Calculated properties

Formula, Case, Method, Remark, Result
a-InGaZnO (In:Ga:Zn = 1:3:6), "O atom (of a hydroxyl; neighbours Zn at 2.01 Å (which has 4 O), In at 2.24 Å (4 O); H at 0.980 Å; 0.98 Å from the defect) at interstitial H (charge -1; as a hydroxyl; nearest metals Zn at 2.5 Å, Zn at 2.6 Å, In at 2.7 Å, In at 2.8 Å and In at 3.1 Å)", LAK on r2SCAN geometries, "such values missed their lab check; a learned potential made the glass; metals trap two of the electrons, and in HSE06 such forms are almost never as stable as charge +1", C_Q (e²qQ/h) of ¹⁷O -5.22 MHz; EFG tensor asymmetry 0.79
sapphire (aluminium oxide), "defect pair of a substitutional Ge impurity at the Al site and a substitutional La impurity at the Al site (Ge(Al)–La(Al)), charge state +1", r2SCAN meta-GGA, such values missed their lab check, O 1s binding-energy shift from the defect-free crystal in the initial-state approximation (average of 3 atoms 1.6 Å from the defect center) 0.61 eV; O 1s binding-energy shift from the defect-free crystal in the initial-state approximation (average of 3 atoms 2.8 Å from the defect center) -0.03 eV; O 1s binding-energy shift from the defect-free crystal in the initial-state approximation (average of 3 atoms 3.0 Å from the defect center) 0.93 eV; O 1s binding-energy shift from the defect-free crystal in the initial-state approximation (average of 3 atoms 4.2 Å from the defect center) 0.60 eV
diamond (space group Fd-3m) doped with 3.12 at.% substitutional silicon on carbon sites (5.5×10²¹ atoms/cm³), "without spin-orbit coupling, periodic arrangement of neutral dopant atoms, undoped bulk r2SCAN cell dimensions", TASK on r2SCAN geometries, not checked against measurements, "rms electron–defect scattering matrix element of the dopant multiplied by supercell volume Ω, for q = 1.25 Å⁻¹ at 0.34 eV from the conduction band edge 22 eV Å³"
a-In-Ga-O (cation ratio In:Ga = 1:5), "In atom (bonded to 5 O at 2.08 to 2.27 Å), pristine, quenched model 6", LAK on r2SCAN geometries, "such values missed their lab check, which had only other elements; a learned potential made the glass", ¹¹⁵In quadrupole coupling C_Q (eQV_zz/h) -110 MHz
c-boron nitride, "substitutional Sb impurity at the B site (Sb(B)), charge state +2", r2SCAN + T-matrix, not checked against measurements; the defect's scattering is probably a little low; a charged defect's resonance can depend on the cell's size, lowest phonon resonance frequency (sharp or broad resonance) in the scattering phase shifts 5.6 THz
clean W(110), "C atom (bonded to H and 2 C, and to W of the surface; C-C 1.49 to 1.50 Å, C-surface W 2.36 Å) of intact adsorbed RuCp2, surface coverage 0.88 nm⁻²", PBEsol ΔSCF on r2SCAN+rVV10 geometries, "its lab check passed, but had no case like this; partly dissociated, with a bond stretched by over 18%", "C 1s core-level binding energy (CLBE, Fermi-level reference, aligned to one measured peak) 284.43 eV"
diffusion of the pair of substitutional Mg and a vacancy on Cu sites along the Σ5 (310)[001] symmetric tilt grain boundary in θ-CuAl2, -, r2SCAN meta-GGA, "not checked against measurements; the defect's lowest form includes an antisite, and might come apart; a path might leave an antisite behind; a lower path may exist", "activation energy for migration along [001] 1.64 eV; activation energy for migration along [1-30] 2.61 eV; excess migration barrier over bulk for the easiest direction 0.52 eV; migration barrier in the easiest direction minus the bulk's, plus the segregation energy 0.01 eV"
"(001) face of germanium (2×1 structure, rest of the surface covered with H)", "band of the symmetric B-H stretch of BH2 bonded to two Ge (one mode per cell) at the reacting site after the step B2H6(g) → BH3* + BH3(g) (at the two atoms of one dimer (bare Ge and bare Ge)), 2.6 nm² per periodic cell", DFT (PBEsol), the product may have lower forms, d_avg of the bonds involved in the stretching mode 1.208 angstrom